- β-Si3N4 (space group P6_3/m, #176), iron-on-silicon substitution, charge state -2, 4 unpaired electrons: DFT-HSE06 (remark: its small supercell probably lowers the symmetry) distance between Fe and its 3 nearest N neighbours 1.94 Å, Fe–N bond-stretching stiffness for each of the 3 N atoms closest to Fe 10.1 eV/Å², separation between iron and its 4th closest neighboring nitrogen atom 1.97 Å, Fe–N stretching force constant for the 4th nearest N atom 8.7 eV/Å²